Simulation summary

Within RPBE against the same structure, K2ZnF4 (Fd-3m, cubic) (compare: structure) is found to have a DFT-RPBE total energy minus that of the lower structure reported for this attempt of 35 meV/atom.